{"formula": "orthorhombic AgGa2Pt", "sg": "Pmc21", "xc": "PBEsol", "bulk elastic modulus [GPa]": 115}
{"formula": "orthorhombic MgNi5P2", "sg": "Immm", "xc": "SevenNet-0 (machine-learned potential)", "bulk elastic modulus [GPa]": 157}
{"formula": "tetragonal AuORb", "sg": "I4/mmm", "xc": "B3LYP", "bulk elastic modulus [GPa]": 26}
{"formula": "orthorhombic Rb2Sb2Ti", "sg": "Ibam", "xc": "PET-OMat-S (machine-learned potential)", "bulk elastic modulus [GPa]": 16}
{"formula": "trigonal NiPt2Si3Ti3", "sg": "P3m1", "xc": "PET-OMat-S (machine-learned potential)", "bulk elastic modulus [GPa]": 158}
{"formula": "hexagonal CoSSeTi3Zr3", "sg": "P-6", "xc": "HSE06", "bulk elastic modulus [GPa]": 149}
{"formula": "tetragonal Ga4Nb2Ti", "sg": "I4/mmm", "xc": "MACE-MPA-0 (machine-learned potential)", "bulk elastic modulus [GPa]": 128}
{"formula": "rhombohedral Co4Pd", "sg": "R-3m", "xc": "SevenNet-l3i5 (machine-learned potential)", "bulk elastic modulus [GPa]": 195}